Simulation summary

Calculations on K2MgF2Cl2 (space group I4/mmm, no. 139) with PET-MAD-S 1.6 (machine-learned potential) (remark: without LO-TO splitting) yield a highest zone-center phonon frequency of 556 cm-1.

Calculations on intermetallic Na4MgCu (space group I422, no. 97) with GGA-PBEsol yield a density of 1.802 g/cm³, a mean distance to the nearest neighbour of 3.054 Å, a lattice constant a of 7.856 Å, a lattice constant c of 5.369 Å and a mean distance from the Cu site to its 2 nearest neighbours of 2.685 Å.

Calculations on TiVCN (space group P4/mmm, no. 123) with PET-MAD-S 1.6 (machine-learned potential) yield a volume of 9.3 Å³/atom.

With GGA-PBE, we obtain for Si (space group Ia-3) (at 3 GPa) a lowest optical phonon at the zone centre (negative if imaginary) of 152.0 cm⁻¹.

With MACE-MPA-0 (machine-learned potential), we obtain for tungsten vanadium tin sulfide (WVSn2S8) (space group C2/m, no. 12) (remark: without LO-TO splitting) a highest zone-center phonon frequency of 317 cm-1.

Calculations on SnGe4Si (space group P3m1, no. 156) with PBE0 yield a theoretical band gap of 0.00 eV.

With GGA-PBE, we obtain for titanium bismuth scandium oxide (TiBiSc2O6) (space group R32, no. 155) (external pressure of 2 GPa) a net magnetic moment of 0.08 μB/atom.

Calculations on chromium manganese antimonide (Cr2MnSb3) (space group P-3m1, no. 164) (-1% (0001) biaxial strain) with r²SCAN yield a density of states within about 0.4 eV of the Fermi level of 0.434 states/eV per atom, a spin polarisation near the Fermi level of 23.88 % and a largest spin moment on one atom of 3.451 μB.

Calculations on intermetallic AgInBi (space group Imm2, no. 44) (-1% axial strain in the [010] direction) with GGA-PBEsol yield a volume of 23.9 Å³/atom.

With GGA-PBEsol, we obtain for Sn3SiO8 (space group R-3, no. 148) a lowest optical phonon at the zone centre (negative if imaginary) of 90.13 cm⁻¹, a mean electronic relative permittivity of 5.256 and a long-wavelength refractive index (mean over directions) of 2.293.

Calculations on Zn2SSe (space group P-4m2, no. 115) with DFT-LDA yield a volume of 19.9 Å³/atom.

Calculations on terbium chromium gallium germanide (Tb2CrGa6Ge2) (space group P4/mmm, no. 123) with GGA-PBE yield a volume of 19.1 Å³/atom.

Calculations on an atomically thin sheet of WSSe with GGA-PBEsol yield a theoretical band gap of 1.82 eV.

Calculations on cubic CaVO3 (space group Pm-3m) with GGA-PBE yield a density of 4.194 g/cm³, a mean distance to the nearest neighbour of 2.059 Å, a lattice constant a of 3.804 Å and a mean distance from the V site to its 6 nearest neighbours of 1.902 Å. In experiments on it, a = 3.76 Å (cubic perovskite). In experiments on CaVO3 (perovskite type, Pnma), the density is 4.291 g/cm³ (X-ray cell volume).

With B3LYP, we obtain for cadmium mercury selenide (CdHgSe2) (space group P-4m2, no. 115) (external pressure of 4 GPa) a theoretical band gap of 1.15 eV.

With PET-OMAD-S (machine-learned potential), we obtain for BaCaAsI (space group Pmm2, no. 25) a lowest optical phonon at the zone centre (negative if imaginary) of 21.78 cm⁻¹.

With GGA-PBEsol, we obtain for lanthanum manganese silicide (LaMnSi2) (space group Cmcm, no. 63) (+2% (010) biaxial strain, out-of-plane dimension fixed) a mean distance to the nearest neighbour of 2.571 Å, a shortest distance from Mn to its first shell of neighbours of 2.366 Å and a longest distance from Mn to its first shell of neighbours of 2.411 Å.

With GGA-PBE, we obtain for intermetallic HfAl2 (space group Fd-3m, no. 227) a density of states within about 0.2 eV of the Fermi level of 0.316 states/eV per atom, a shear modulus (Hill average) of 93.35 GPa, a Young's modulus (Hill average) of 222.0 GPa, an elastic constant C11 of 254.9 GPa, an elastic constant C12 of 51.12 GPa and an elastic constant C44 of 88.04 GPa.

With GGA-PBE, we obtain for SiGe (space group P3m1, no. 156) a lowest optical phonon at the zone centre (negative if imaginary) of 70.46 cm⁻¹.

Calculations on WMoTe4 (space group P-6m2) with GGA-PBEsol (remark: doubtful: it includes the strain energy of another functional's geometry) yield a formation energy of -0.14 eV/atom.

With GGA-PBE, we obtain for an atomically thin sheet of HfZrSiGeTe8 (lattice fixed to that of HfTiSiGeTe8) a theoretical smallest direct gap of 0.659 eV.

With MACE-MPA-0 (machine-learned potential), we obtain for RbNaPb2Cl6 (space group P4/mmm) a formation energy of -1.46 eV/atom.

Calculations on Ga3AlN2P2 (space group P3m1) with GGA-PBE (remark: doubtful: it includes the strain energy of another functional's geometry) yield a formation energy of -0.33 eV/atom.

Calculations on In5NP3As (space group Cm, no. 8) with PET-OMat-S (machine-learned potential) yield a lowest optical phonon at the zone centre (negative if imaginary) of 46.39 cm⁻¹.